DFT results

We ran PBEsol on r2SCAN geometries on As replacing Ru at the coherent twin interface with (111) twin plane in Ru (ruthenium metal) (space group Fm3̄m, #225) (remark: not checked against measurements; the reference site may not be converged) and found that its ΔE_seg (site adjacent to the fault plane, nearest position, negative = segregation favored) is 0.185 eV and its E_seg at the most stable site near the fault, negative for binding is -0.012 eV.